| formula | system | functional | remark | initial Bader charge of the Ge recoil atom [e] | mean partial charge from Bader analysis on the germanium attached to it before momentum transfer [e] |
|---|---|---|---|---|---|
| initially clean Ge(100)-p(2×2) (asymmetric dimers) with 6.3 F/nm² added | recoil ejection of GeF from the surface, kick along the outward normal to the group GeF as a whole, which has 3 Ge-Ge bonds to the surface and whose Ge lies 1.64 Å below the highest atom, 1.28 nm² cell at 0 K | DFT-r2SCAN | Bader's method divides the host's own bonds unreliably | 0.66 | 0.20 |